Simulation summary

Cd-doped wurtzite ZnO with Cd on 8.33% of cation sites, (0001) film at 0% biaxial strain, one quasi-random Zn44Cd4O48 cell; DFT-PBEsol (remark: the same calculation in r2SCAN+rVV10 missed its lab check; the gap is narrow, which makes responses unsure); ordinary component of the high-frequency dielectric tensor, E ⊥ c: 5.68; ion-clamped dielectric constant parallel to c: 5.68
a-In-Ga-O (cation ratio In:Ga = 2:1), In atom (bonded to 6 O; 3.63 Å from the defect) at interstitial H (charge -1; as H on metal; nearest metals In at 1.9 Å, In at 1.9 Å, Ga at 2.6 Å, In at 3.2 Å and Ga at 3.3 Å); LAK on r²SCAN geometries (remark: such values missed their lab check, which had only other elements; a learned potential made the glass; usually not the lowest form at this charge; includes a lasting rearrangement of the glass); ¹¹⁵In nuclear quadrupole coupling constant (C_Q): 90 MHz
In-Ga-Zn oxide (amorphous, 2:3:1 metal atomic ratio), O vacancy with one H 4.0 Å away (charge 0; as H on metal; the missing O was bonded to 2 In and 2 Ga; the metals nearest to the vacant site are In at 1.7 Å, Zn at 1.8 Å, Ga at 2.2 Å, Ga at 3.2 Å and Ga at 3.6 Å); DFT-r2SCAN (remark: not checked against measurements; a learned potential made the glass; it may ionize in a larger cell; this form is never the stable one in HSE06); standard deviation σ of the entire In, Ga and H hyperfine pattern in ESR: 172.4 mT; overall ESR hyperfine broadening from In, Ga and H nuclei (standard deviation σ, single dominant nucleus excluded): 30.9 mT; spin-density participation ratio normalised to a cell of about 170 atoms: 0.055
W on Si's site near the interface of SiO2 on Si(001) (model 3), 1.4 Å into the amorphous SiO2 from interface 2, at a site bonded to 4 O, Fermi level at the VBM of Si, against bcc W and Si; DFT-HSE06 (remark: one site in one model; a hybrid's energy for a metal is a doubtful reference; not checked against measurements); E^f (q = +1): 4.76 eV; E^f (q = 0): 5.01 eV